DFT results

According to r2SCAN meta-GGA, ZnB2O4 in C2/c has an energy above hull of 62 meV/atom, a cohesive energy of 5.89 eV/atom and a density of 4.47 g/cm³. As measured, ZnB2O4 (phase not stated) has a density of 4.2 g/cm³ (single crystal).

At the r2SCAN meta-GGA level, Hf3Ag2In3 in Immm shows a calculated band gap with spin-orbit coupling of 0.00 eV.

At the r2SCAN meta-GGA level, RaSiN2 in Cmce shows a mean Bader charge (Ra) of 1.51 e, a mean Bader charge (Si) of 3.14 e and a mean Bader charge (N) of -2.32 e.

According to r2SCAN meta-GGA, Sr4AgAuN2 in Amm2 has a shear modulus of 25.3 GPa, a Young's modulus of 64.6 GPa, a Poisson ratio of 0.27, a density of 5.96 g/cm³, a hydrostatic bulk modulus of 47.7 GPa and a universal anisotropy index of 0.11.

At the r2SCAN+U level, AgCr3O8 in C2/m shows a bulk modulus of 53 GPa.

At the r2SCAN meta-GGA level, ZrCo4Pd in F-43m shows a field gradient Vzz (Zr) of 0.00 ×10²¹ V/m², a field gradient Vzz (Co) of -3.99 ×10²¹ V/m², a field gradient's asymmetry (Co) of 0.00, a quadrupole coupling size (Co) of 40.6 MHz, a highest NQR line (Co) of 8.69 MHz and a field gradient Vzz (Pd) of 0.00 ×10²¹ V/m².

At the r2SCAN meta-GGA level, TmAc3P2N6 in P-3m1 shows an electron mass (in the ab plane) of 0.68 m_e and an electron mass (along c) of 0.73 m_e.

According to r2SCAN meta-GGA, Ba2Ti3Nb4O18 in P21/c has an energy above hull of 0.0 meV/atom, a cohesive energy of 6.71 eV/atom and a density of 5.21 g/cm³.